In-O bond-breaking reaction in wet etching of In silicate (cluster model [In(OH)3-OSi(OH)3]⁻) by aqueous H3PO4, microsolvated by 3 extra waters, 1 mol/L etchant, metal binds the entering ligand first by B3LYP-D4/C-PCM (remark: this method missed its lab check; a structure keeps a stray imaginary mode; the metal has fewer neighbors than in many solids, so may react far more easily than its film; the metal may hold too few waters; ωB97M-V's barriers on metals are below measured ones; forms with a further bridge, which can be much lower, were left out) => free energy rise between the two structures that determine the ωB97M-V barrier (25 °C) 35.6 kJ mol⁻¹
HF2⁻ attack on the Si-Si bond of SiF3-SiH2PH2 in water (cluster model of P-doped silicon), 3 additional explicit H₂O, etchant at 1 mol L⁻¹, associative reaction path by B3LYP-D4/C-PCM (remark: this method missed its lab check) => free energy rise between the two structures that determine the ωB97M-V barrier (25 °C) 73.1 kJ mol⁻¹
H3O⁺-assisted cleavage of the Sc–O bond by HF in water for the Sc(OH)2(H2O)-OSc(OH)2(H2O) cluster model of Sc2O3, route starting with metal binding of the new group, in 1 M pre-associated etchant with 3 extra explicit solvent waters by B3LYP-D4/C-PCM (remark: this method missed its lab check; the metal has fewer neighbors than in many solids, so may react far more easily than its film; the metal may hold too few waters; ωB97M-V's barriers on metals are below measured ones; forms with a further bridge, which can be much lower, were left out) => free energy rise between the two structures that determine the ωB97M-V barrier (25 °C) 54.7 kJ mol⁻¹
the aqueous cleavage of the Si-C bond of SiF3-CH2Cl (a cluster model of a low-k film, as made or after a plasma) by HF, 3 further explicit waters, etchant at 1 mol/L, associative path by B3LYP-D4/C-PCM (remark: this method missed its lab check) => free energy rise between the two structures that determine the ωB97M-V barrier (25 °C) 146.2 kJ mol⁻¹
the aqueous cleavage of the Ge-Ge bond of Ge(OH)-Ge at a corner of a ten-atom cage cut from germanium and capped with H, as on a (111) face (a cluster model of germanium) by HF2⁻, 3 further explicit waters, etchant at 1 mol/L, associative path by B3LYP-D4/C-PCM (remark: this method missed its lab check; ωB97M-V's barriers for Ge and SiGe are far above those from measured etch rates) => free energy rise between the two structures that determine the ωB97M-V barrier (25 °C) 137.6 kJ mol⁻¹
the aqueous cleavage of the Si-O bond of Si(OSiH3)2F-OSiH3 (a cluster model of SiO2) by water (helped by acetic acid), 3 further explicit waters, etchant at 1 mol/L, associative path by B3LYP-D4/C-PCM (remark: this method missed its lab check) => free energy rise between the two structures that determine the ωB97M-V barrier (25 °C) 69.3 kJ mol⁻¹
Y–O bond cleavage in Y(OH)2(H2O)-OY(OH)2(H2O) (a cluster model of Y2O3) by F⁻ in aqueous solution, microsolvated by 3 extra waters, 1 mol/L etchant, metal binds the entering ligand first by B3LYP-D4/C-PCM (remark: this method missed its lab check; rough, as its top isn't a saddle; the metal has fewer neighbors than in many solids, so may react far more easily than its film; the metal may hold too few waters; ωB97M-V's barriers on metals are below measured ones; forms with a further bridge, which can be much lower, were left out) => free energy rise between the two structures that determine the ωB97M-V barrier (25 °C) 27.7 kJ mol⁻¹
acid-hydrolytic rupture of the Si–N linkage of Si(NH2)2(OH)-NHSiH3 (a molecular model of silicon nitride) by H3O⁺ in aqueous media, 6 additional explicit H₂O, etchant at 1 mol L⁻¹, associative reaction path by B3LYP-D4/C-PCM (remark: this method missed its lab check; probably overstates the barrier, as another protonated group would leave first; ωB97M-V's Si-N barriers are far below those from measured etch rates) => free energy rise between the two structures that determine the ωB97M-V barrier (25 °C) 54.9 kJ mol⁻¹